## Nb3MoMn8 (space group P1)
r²SCAN results
principal EFG component V$_{zz}$ at the Mo site: 3.99 ×10²¹ V/m²
asymmetry parameter of the electric field gradient at Mo: 0.53
magnitude of the Mo quadrupole coupling constant: 2.12 MHz
Mo NQR frequency ν$_{NQR}$ (highest line): 0.607 MHz

## Ca8Ru3N8 (space group C2/m)
r²SCAN results
Ru 4d orbital occupancy per atom: 6.7
normalized first moment of the occupied Ru 4d projected density of states about the VBM: -3.63 eV
N 2p orbital occupancy per atom: 4.4
normalized first moment of the occupied N 2p projected density of states about the VBM: -3.82 eV